Computed values

Compound, Case, Method, Remark, net growth per cycle of cobalt at a deposition temperature of 400 °C [atoms/nm²], net growth per cycle of silicon at a deposition temperature of 400 °C [atoms/nm²]
"thermal ALD of CoSi2 on Co/Si-terminated CoSi2(110) from Co(iPr-amd)2, then SiH3Cl", "doses: 10 Pa for 2 s then 100 Pa for 10 s, with 5 s purges, iPr-amd: N,N'-diisopropylacetamidinate", a mean-field microkinetic model on r2SCAN+rVV10//rev-vdW-DF2 (worse than guessing on published processes), "this model missed its lab check; the precursor already loosens a ligand as it lands; the model has no sink for the precursor's carbon, so any that stays limits growth; the precursor may be bound too weakly, as this method favours another spin; saturation is unsure, as dense layers rebuild the surface; no growth of CoSi2, with solid Si3N4 favoured; that may be false, as this functional puts deposition too far uphill", 0.00, 0.00